DFT results

At the PET-MAD-S 1.6 (machine-learned potential) level, RhSbS (P213) shows a mean lattice thermal conductivity at 300 K of 16.33 W/(m K) and a mean lattice thermal conductivity at 300 K with a single isotope of each element of 16.46 W/(m K).